[r²SCAN+rVV10] K2Cu2PdCl6 [C2/m]: electron effective mass = 2.40 m_0
[r²SCAN] Nowotny chimney-ladder Tc4Si7: electron effective mass = 1.60 m_0
[r²SCAN+rVV10] Na2DySbTe4 [P2/m]: electron effective mass = 0.23 m_0
[r²SCAN] NaC2N3 [P21/c]: electron effective mass = 8.60 m_0
[r²SCAN+U+rVV10] MnGa2Cl4 [Pbam]: electron effective mass = 0.68 m_0
[r²SCAN] Ca3Ce2TiAs6 [C2/m]: electron effective mass = 1.80 m_0
[r²SCAN+rVV10] Li6PbI8 [Fm-3m]: electron effective mass = 0.44 m_0
[r²SCAN+rVV10] C8H6N2O [P21/c]: electron effective mass = 4.90 m_0
[r²SCAN+rVV10] C8H5NO2 [P-1]: electron effective mass = 3.10 m_0
[r²SCAN+rVV10] C6H4F3N [P212121]: electron effective mass = 2.80 m_0
[r²SCAN+rVV10] Cd5TeSe4 [P3m1]: electron effective mass = 0.11 m_0
[r²SCAN+rVV10] C8H12FN7O3 [P-1]: electron effective mass = 15.00 m_0
[r²SCAN+rVV10] Na2MnHf2Te6 [C2/m]: electron effective mass = 0.69 m_0
[r²SCAN+rVV10] Rb3CaPb2Cl9 [P-3m1]: electron effective mass = 0.86 m_0
[r²SCAN+rVV10] BaMg2ZnSe4 [Cmcm]: electron effective mass = 0.58 m_0
[r²SCAN] DyHoMgS4 [Imma]: electron effective mass = 0.47 m_0